- a free-standing (112) film of 8 cation layers cut from tetragonal (P42/nmc) HfO2, indexed on a 3.6 × 3.6 × 5.2 Å cell, with 1 × (O replaced by 2 F) on each face per 36 Å² cell: r²SCAN on r²SCAN+rVV10 geometries (remark: not checked against measurements; the bare film is only metastable; it may have no barrier to the lower form; only metastable) surface reaction energy for HF on the bare film, per O swapped for 2 F with H₂O eliminated (negative if downhill) -3.519 eV
- cubic Y2O3 in Ia-3, Hf on Y's site, on the Y site with 6 O neighbours at a mean 2.28 Å, net spin 1 μB at charge 0 and 0 μB at charge -1, in a metastable form at charge -1: HISS (remark: a lower electronic state was found; the host also self-traps holes; such values missed their lab check) vertical emission energy for radiative capture of a hole by the defect in charge state -1 5.39 eV